DFT results

Rb2NiFeS4 [Fddd]
functional: r2SCAN+rVV10 shifted to the HSE06 gap
static refractive index n(0): 2.69
optical dielectric constant: 7.26
index of refraction n for 589 nm light: 2.35
birefringence in the long-wavelength limit: 0.892
birefringence value (Δn) at λ = 589 nm: 0.254
direct absorption edge (α = 1 μm⁻¹): 1.29 eV

Hf15In4Al [P4/mmm]
functional: r2SCAN
density of states at the Fermi energy including spin-orbit interaction: 0.74 per eV per atom

trigonal CeMgPd2As2 [P-3m1, No. 164]
functional: r2SCAN
V/N: 19 A^3/atom

tetragonal Sr2Pd3CuAs4 [P-4m2, No. 115]
functional: r2SCAN
V/N: 20 A^3/atom

triclinic C10H8N2O7P2Sn3 [P-1, No. 2]
functional: r2SCAN+rVV10
5p-projected electron count per Sn site in the occupied bands: 1.2
occupied Sn 5p band center relative to the valence band maximum: -3.54 eV
2p-projected electron count per C site in the occupied bands: 2.6
occupied C 2p band center relative to the valence band maximum: -5.59 eV
3p-projected electron count per P site in the occupied bands: 1.2
occupied P 3p band center relative to the valence band maximum: -6.52 eV

monoclinic SrLaCoFeO6 [Cm, No. 8]
functional: r2SCAN+U
effective density of states in the valence band at 300 K: 5.8e+19 cm⁻³
separation of the two highest valence bands in the VBM spin channel: 0.00 eV
magnitude of the VBM offset between spin channels: 0.56 eV

bandylite (Cu[B(OH)4]Cl)
functional: r2SCAN+U
mean Cu spin magnetic moment including the spin polarization it induces: 1 Bohr magnetons

orthorhombic Ba3MgGe2 [Ibam, No. 72]
functional: r2SCAN
average Bader volume of Ba: 33.2 Å^3
average Bader volume of Mg: 9.2 Å^3
average Bader volume of Ge: 51.2 Å^3

monoclinic Sr2Pd6Sn [C2/m, No. 12]
functional: r2SCAN
remark: metallic, and in good metals electrons carry most of the heat
Pugh's ratio B/G: 2.97
compressional wave velocity: 4.05 km/s
shear-wave speed cs: 1.95 km/s
Debye-averaged speed of sound: 2.19 km/s
Debye temp.: 240 K
minimum lattice thermal conductivity κ_min: 0.60 W/(m K)

tetragonal BaAgGa3 [I4mm, No. 107]
functional: r2SCAN
V/N: 23 A^3/atom

monoclinic C10H12CuN4O4 [P2_1/c, No. 14]
functional: r2SCAN+rVV10
pressure derivative of the band gap: 4.9 meV/GPa
calculated V(dE_g/dV): -0.08 eV
calculated dE_g^dir/d ln V: -0.08 eV
bulk modulus of elasticity: 16.2 GPa

monoclinic Ac2ScMoO6 [P2_1/c, No. 14]
functional: r2SCAN+U
mean Mo spin magnetic moment including the spin polarization it induces: 3 Bohr magnetons

hexagonal Mg3RuRh2Sn3 [P-62m, No. 189]
functional: r2SCAN
5p-projected electron count per Sn site in the occupied bands: 3.0
occupied Sn 5p band centre relative to EF: -3.45 eV

rhombohedral Mn2NiPtSb2 [R3m, No. 160]
functional: r2SCAN
elastic constant C11: 171 GPa
elastic constant C12: 84.6 GPa
elastic constant C13: 83.0 GPa
elastic constant C33: 183 GPa
elastic constant C44: 42.9 GPa
elastic constant C14: -8.0 GPa

LiV2O6H [C2/c]
functional: r2SCAN
r2SCAN band gap without spin-orbit coupling: 3.30 eV

trigonal MgIr2Zn3Ge2 [P3m1, No. 156]
functional: r2SCAN
plasma energy: 5.32 eV
RMS Fermi velocity: 9.94 ×10⁵ m/s
product of resistivity and mean free path: 17.7 ×10⁻¹⁶ Ω m²
smallest principal plasma frequency: 1.51 eV
maximum plasma frequency: 6.43 eV
ρ0λ along the best axis: 12.2 ×10⁻¹⁶ Ω m²

monoclinic Ag2Au2Bi [C2/m, No. 12]
functional: r2SCAN
mean ε2 over 800–2500 nm (interband only, no Drude term): 49

orthorhombic ClO2 [Pbca, No. 61]
functional: r2SCAN+rVV10
EFG tensor eigenvalue Vzz for Cl: 26.3 ×10²¹ V/m²
electric field gradient asymmetry η at the chlorine nucleus: 0.82
absolute value of the nuclear quadrupole coupling constant of chlorine: 52.0 MHz
highest nuclear quadrupole resonance frequency of chlorine: 28.7 MHz

orthorhombic NH4LiBeF4 [Pna2_1, No. 33]
functional: r2SCAN
me*[001]: 0.64 m₀
effective mass of electrons along the crystallographic b axis: 0.65 m₀
conduction-band effective mass along a: 0.68 m₀

trigonal NaLiTeCl6 [P-31c, No. 163]
functional: r2SCAN+rVV10 shifted to the HSE06 gap
direct absorption edge (α = 1 μm⁻¹): 4.00 eV
calculated absorption onset relative to the band gap: 0.06 eV
direct absorption edge (α = 10 μm⁻¹): 4.00 eV
α at 589 nm (direct transitions only): 0.00 per μm
theoretical maximum power conversion efficiency of a 0.5 μm thick solar cell from direct absorption: 0.0 %

cubic BaTiO3 [Pm-3m]
functional: r2SCAN
elastic constant C11: 316 GPa
elastic constant C12: 114 GPa
elastic constant C44: 133 GPa
measured: C11 = 214 GPa (cubic), C12 = 140 GPa (cubic), C44 = 108 GPa (cubic, single crystal, paraelectric phase)

orthorhombic Fe3Ir [Immm, No. 71]
functional: r2SCAN
DOS at the Fermi level: 0.38 per eV per atom

monoclinic Sr3Pd4Ge2 [C2/m, No. 12]
functional: r2SCAN
resistivity–mean free path product along the worst axis: 65.5 ×10⁻¹⁶ Ω m²

tetragonal Sc4Pt5In [P4/mmm, No. 123]
functional: r2SCAN
density of states at the Fermi energy including spin-orbit interaction: 0.41 per eV per atom

orthorhombic CaNiAl4 [Pmma, No. 51]
functional: r2SCAN
EFG tensor eigenvalue Vzz for Ca: 1.95 ×10²¹ V/m²
electric field gradient asymmetry η at the calcium nucleus: 0.71
absolute value of the nuclear quadrupole coupling constant of calcium: 1.92 MHz
highest nuclear quadrupole resonance frequency of calcium: 0.390 MHz
EFG tensor eigenvalue Vzz for Ni: 1.48 ×10²¹ V/m²
electric field gradient asymmetry η at the nickel nucleus: 0.70

tetragonal Sn2O(SO4) [P-42_1c, No. 114]
functional: r2SCAN
VB1–VB2 splitting: 0.00 eV

tetragonal CaFeRuSi2 [I-4m2, No. 119]
functional: r2SCAN
3d-projected electron count per Fe site in the occupied bands: 6.8
occupied Fe 3d band centre relative to EF: -2.79 eV
4d-projected electron count per Ru site in the occupied bands: 7.6
occupied Ru 4d band centre relative to EF: -2.79 eV
3p-projected electron count per Si site in the occupied bands: 3.2
occupied Si 3p band centre relative to EF: -3.43 eV

tetragonal PdPt2AgB [P4/mmm, No. 123]
functional: r2SCAN
mean net atomic charge of Pd from Bader analysis: 0.04 e
mean net atomic charge of Pt from Bader analysis: -0.28 e
mean net atomic charge of Ag from Bader analysis: 0.27 e
mean net atomic charge of B from Bader analysis: 0.25 e

orthorhombic Mg14FeCrO16 [Pmmm, No. 47]
functional: r2SCAN+U
mh* along a: 4.7 m₀
c-axis hole mass mh,c: 9.9 m₀

tetragonal CaNiIn6 [P4/mmm, No. 123]
functional: r2SCAN
V/N: 24 A^3/atom

orthorhombic CuZnAl [Imm2, No. 44]
functional: r2SCAN
calculated band gap Eg: 0.0 eV

monoclinic Pd4Cu5As [C2/m, No. 12]
functional: r2SCAN
Im ε_inter at ħω = 0.5 eV: 78
Im ε_inter at ħω = 0.75 eV: 57
Im ε_inter at ħω = 1 eV: 39
Im ε_inter at ħω = 1.25 eV: 30
Im ε_inter at ħω = 1.5 eV: 25
Im ε_inter at ħω = 2 eV: 17